HfTiCu (space group I4mm); PBEsol; frequency of the lowest Γ-point optical mode (negative values denote imaginary frequencies) 139.5 cm⁻¹
ordered RuGe0.5Sn0.5 (space group P4/mmm); PBEsol; frequency of the lowest Γ-point optical mode (negative values denote imaginary frequencies) 105.6 cm⁻¹; e-ph resistivity at room temperature (I ∥ ab) 9.109 μΩ·cm; phonon contribution to the c-axis resistivity at room temperature 11.85 μΩ·cm; EPC constant λ 0.272; electron mean free path at room temperature 19.27 nm
Rb2PdF3Cl (space group Amm2); r²SCAN+D3(BJ)-ATM; frequency of the lowest Γ-point optical mode (negative values denote imaginary frequencies) 70.23 cm⁻¹; orientationally averaged electronic relative permittivity εr,∞ 2.470; polarization-averaged long-wavelength refractive index 1.572
NaBiHf2O6 (space group Imm2), -2% uniaxial strain along [001]; r2SCAN; frequency of the lowest Γ-point optical mode (negative values denote imaginary frequencies) 34.01 cm⁻¹
AuSn (space group P-6m2), on the lattice of AuAl; r2SCAN; frequency of the lowest Γ-point optical mode (negative values denote imaginary frequencies) 153.1 cm⁻¹
SnGe8Pb3 (space group Pmm2); PBEsol; frequency of the lowest Γ-point optical mode (negative values denote imaginary frequencies) 10.36 cm⁻¹
Bi2VO5 (space group Cmc21); PET-OMat-S (machine-learned potential); frequency of the lowest Γ-point optical mode (negative values denote imaginary frequencies) 57.89 cm⁻¹
Na2AgBi (space group Cmcm); PBEsol; frequency of the lowest Γ-point optical mode (negative values denote imaginary frequencies) 42.97 cm⁻¹
RbBrCl2 (space group R-3m); PBEsol; frequency of the lowest Γ-point optical mode (negative values denote imaginary frequencies) 52.22 cm⁻¹; orientationally averaged electronic relative permittivity εr,∞ 3.396; polarization-averaged long-wavelength refractive index 1.843; birefringence (ne − no) 0.591
MoTi3CN (space group Amm2); HSE06; frequency of the lowest Γ-point optical mode (negative values denote imaginary frequencies) 36.73 cm⁻¹
ordered Cd0.5Hg0.5Te (space group Pmn21); PBEsol; frequency of the lowest Γ-point optical mode (negative values denote imaginary frequencies) 21.59 cm⁻¹; lattice thermal conductivity at room temperature, averaged over x, y and z 1.728 W/m·K; direction-averaged lattice contribution to the thermal conductivity at room temperature with every element isotopically pure 1.736 W/m·K
ordered TiS2Br1.5Cl0.5 (space group P1); SevenNet-0+D3(BJ) (machine-learned potential); frequency of the lowest Γ-point optical mode (negative values denote imaginary frequencies) 58.43 cm⁻¹
Nb2S (space group P4/nmm), +3% uniaxial strain along [110]; r²SCAN+D3(BJ); frequency of the lowest Γ-point optical mode (negative values denote imaginary frequencies) 61.04 cm⁻¹
K2MgC2O6 (space group R-3m); PBEsol; frequency of the lowest Γ-point optical mode (negative values denote imaginary frequencies) 70.03 cm⁻¹
Na3Ag3Sb2 (space group R-3m); r2SCAN; frequency of the lowest Γ-point optical mode (negative values denote imaginary frequencies) 42.69 cm⁻¹
Pb2TiNbO6 (space group P4/mmm), +1% biaxial strain in the (001) plane; CHGNet 0.3.0 (machine-learned potential); frequency of the lowest Γ-point optical mode (negative values denote imaginary frequencies) -109.5 cm⁻¹
Ti3S2Te4 (space group P3m1), at 6 GPa; rVV10; frequency of the lowest Γ-point optical mode (negative values denote imaginary frequencies) 33.96 cm⁻¹
CuInZrSe3 (space group P21/m); PBEsol; frequency of the lowest Γ-point optical mode (negative values denote imaginary frequencies) 38.84 cm⁻¹
chalcopyrite CdSiAs2 (space group I-42d), +2% biaxial strain in the (100) plane; PET-MAD-S 1.6 (machine-learned potential); frequency of the lowest Γ-point optical mode (negative values denote imaginary frequencies) 55.20 cm⁻¹
CoAu2In2 (space group P3m1); PBEsol; frequency of the lowest Γ-point optical mode (negative values denote imaginary frequencies) 65.32 cm⁻¹
ω-Zr (space group P6/mmm); r2SCAN; frequency of the lowest Γ-point optical mode (negative values denote imaginary frequencies) 88.34 cm⁻¹
BaSrSbF (space group P4/nmm); PBEsol; frequency of the lowest Γ-point optical mode (negative values denote imaginary frequencies) 33.52 cm⁻¹
SrAl2O4 (space group Pnma); r2SCAN; frequency of the lowest Γ-point optical mode (negative values denote imaginary frequencies) 102.0 cm⁻¹; orientationally averaged electronic relative permittivity εr,∞ 3.407; polarization-averaged long-wavelength refractive index 1.846 [experiment: SrAl2O4 (P21): refractive index 1.649 (at 589 nm, least principal value)]
Be6ZnS2Se5 (space group R3m); PBEsol; frequency of the lowest Γ-point optical mode (negative values denote imaginary frequencies) 43.63 cm⁻¹
HgZn3STe3 (space group R3m); N12; frequency of the lowest Γ-point optical mode (negative values denote imaginary frequencies) 24.17 cm⁻¹
Ga2Se2Te (space group I41md), +1% uniaxial strain along [001], other dimensions held; PBEsol; frequency of the lowest Γ-point optical mode (negative values denote imaginary frequencies) 38.15 cm⁻¹; orientationally averaged electronic relative permittivity εr,∞ 7.256; polarization-averaged long-wavelength refractive index 2.694; birefringence (ne − no) -0.118
V2Pd (space group P4/nmm), at 2 GPa; PBEsol; frequency of the lowest Γ-point optical mode (negative values denote imaginary frequencies) 90.62 cm⁻¹
Hf2GeS4Se2 (space group Cm), -0.5% uniaxial strain along [010]; HSE06+D3(BJ); frequency of the lowest Γ-point optical mode (negative values denote imaginary frequencies) 55.96 cm⁻¹
Na3Ta2NbO9 (space group Cmmm); PBEsol; frequency of the lowest Γ-point optical mode (negative values denote imaginary frequencies) -122.9 cm⁻¹; orientationally averaged electronic relative permittivity εr,∞ 5.491; polarization-averaged long-wavelength refractive index 2.343
ordered PbSe0.5Te0.5 (space group Pmm2), +2.4% uniaxial strain along [010], other dimensions held; HISS; frequency of the lowest Γ-point optical mode (negative values denote imaginary frequencies) -61.70 cm⁻¹
Sr3PBr3 (space group Pm-3m), on the lattice of Ca3PBr3; PBEsol; frequency of the lowest Γ-point optical mode (negative values denote imaginary frequencies) -33.79 cm⁻¹; birefringence (ne − no) 0.000
ordered Ga0.25Al0.75As0.75Sb0.25 (space group P3m1), +2.4% biaxial strain in the (0001) plane, other dimensions held; HSE06; frequency of the lowest Γ-point optical mode (negative values denote imaginary frequencies) 48.88 cm⁻¹